Calculated properties

Compound & Space group & measured & Functional & Formation energy [eV atom⁻¹] \\
\hline
Sc2TiIr5B2 & P4/mbm & - & r2SCAN & -0.97 \\
SrCuSb$_{2}$O$_{5}$ & P$\bar{3}$1m & - & r2SCAN & -1.67 \\
BaSiBi$_{2}$ & P2$_{1}$ & - & r2SCAN & -0.45 \\
FeNiPd$_{2}$As$_{2}$ & P$\bar{4}$m2 & - & r2SCAN & -0.26 \\
InHf$_{3}$N$_{5}$ & P$\bar{1}$ & - & r2SCAN & -1.43 \\
MgCoGe & Pnma & - & r2SCAN & -0.20 \\
NiCoSnO$_{5}$ & Pna2$_{1}$ & - & r2SCAN+U+rVV10 & -1.24 \\
Cu2Ga2O5 & Pna21 & - & r2SCAN & -1.44 \\
Mg$_{2}$Al$_{4}$Se$_{7}$S & R3m & - & r2SCAN & -1.17 \\
GaNb$_{3}$N$_{6}$ & Cm & - & r2SCAN & -0.79 \\
BeSiN2 & Pmc21 & - & r2SCAN & -1.40 \\
Li$_{3}$Te$_{2}$ & P$\bar{3}$m1 & - & r2SCAN & -0.99 \\
MnRh$_{2}$S$_{4}$ & Fd$\bar{3}$m & - & r2SCAN+rVV10 & -0.77 \\
GeRuO$_{4}$ & I4$_{1}$md & - & r2SCAN & -1.50 \\
Co$_{2}$RuSb$_{4}$ & P2$_{1}$/c & - & r2SCAN+rVV10 & -0.12 \\
NiMo$_{3}$Te$_{3}$ & C2/m & - & r2SCAN+rVV10 & -0.13 \\
rhombohedral iron(III) fluoride & R$\bar{3}$c & formation enthalpy -1042 kJ/mol (298 K) & HSE06 & -2.69 \\
ZnGaN$_{2}$ & P3m1 & - & r2SCAN & -0.30 \\
NaHg$_{2}$O$_{2}$ & P$\bar{1}$ & - & r2SCAN & -0.69 \\
Ba$_{3}$Y$_{2}$P$_{4}$ & C2/c & - & r2SCAN & -1.40 \\
Ba$_{4}$Tc$_{3}$O$_{12}$ & R$\bar{3}$m & - & r2SCAN & -2.39 \\
Ti$_{2}$V$_{2}$O$_{7}$ & C2/m & - & r2SCAN+U & -2.86 \\
Ho$_{2}$Ir$_{6}$B & Fm$\bar{3}$m & - & r2SCAN & -0.78 \\
TaO$_{2}$(NO$_{3}$) & P$\bar{1}$ & - & r2SCAN+rVV10 & -1.65 \\